Simulation summary

Within rev-vdW-DF2, TiPtS2Se2 [P-3m1] (on the lattice of TiSnS2Se2) is found to have a compression modulus of 17 GPa.
Ba3GeTe4 [P4/mmm] was studied in TASK, where its strong optical absorption onset E_onset at 10 μm⁻¹ equals 1.627 eV, its power reflection coefficient at 589 nm equals 45.06 %, its n(589 nm) equals 1.938, its imaginary part of the refractive index at 589 nm equals 2.341, its n(193 nm) equals 2.085 and its imaginary part of the refractive index at 193 nm equals 1.366.